- low-cristobalite SiO2 (101) facet terminated by single silanols at 4.9/nm², Sn atom (in C9H27N3Sn; bonded to 3 N and C, and to O of the surface) of reacted Sn(iPr)(NMe2)3 (turned into C9H27N3Sn (with H2 from the slab, on O)), coverage 0.61 per nm²: HSE06 ΔSCF on r2SCAN+rVV10 geometries (remark: its lab check passed, but had no case like this; its calibration, in a metal, may not carry over; other products may be lower) Sn 3d5/2 core-level binding energy (CLBE, from the surface's pre-adsorption vacuum level, aligned to one measured peak) 492.77 eV